First-principles data

r2SCAN+rVV10 gives a neutral Te vacancy in Cd2MgTe3 (I-4m2) (Te-rich limit) an E_form of 2.86 eV.